Computed values

According to PBEsol on HSE06 geometries, a nearest-neighbor C_i–C_i pair in Si-I (charge -1, spin 1/2, about Cs symmetry, nucleus: Si with 4 Si at 2.32 to 2.36 Å, 5.12 Å from the atom with the most spin, mean of 2 alike) (remark: the isotropic part lacks core polarization) has a ²⁹Si Fermi contact term of -19.1 MHz and an A_dip(²⁹Si) (A∥ = A_iso + 2A_dip) of -1.52 MHz.